Computed values

r2SCAN+rVV10 run on TaPbO4 in Cc finished: magnetic moment = 0.00 μB/atom